DFT results

Compound & Space group & Theory & Result \\
\hline
CuCrO4 & P-1 & r2SCAN+U & net magnetic moment μ 0.00 μ_B/atom \\
ordered Hg$_{0.25}$Zn$_{0.75}$S & Pmn2$_{1}$ & r2SCAN & a-axis lattice thermal conductivity at 300 K (r2SCAN, phonon BTE) 4.58 W/(m·K); BTE-calculated b-direction phonon thermal conductivity κ$_{ph}$ at 300 K in r2SCAN 3.72 W/(m·K); κ$_{L}$ along c at 300 K (r2SCAN-BTE) 4.45 W/(m·K); phonon MFP at 50% of cumulative κ$_{L}$ at 300 K from the Boltzmann transport equation with r2SCAN 126.6 nm; κ$_{L}$ (avg., isotopically pure, 300 K, r2SCAN-BTE) 4.34 W/(m·K); 4ph scattering rate Γ$_{4ph}$ normalised by the total rate for heat-carrying modes at 300 K (BTE with r2SCAN force constants) 20.4 % \\
RhRu$_{8}$ & I4/mmm & r2SCAN & net magnetic moment μ 0.00 μ_B/atom \\
TaGa$_{3}$Ca$_{3}$Si$_{2}$O$_{14}$ & P321 & G0W0@r2SCAN (with r2SCAN's spin-orbit coupling added) & minimum vertical band gap from one-shot GW with spin-orbit coupling 6.86 eV; computed energy difference between the lowest direct and fundamental quasiparticle gaps (G₀W₀ including spin–orbit coupling) 0.05 eV \\